Simulation summary

We ran rev-vdW-DF2 on Na2TiOBr4 [Imm2] and found that its E_f is -1.7 eV/atom.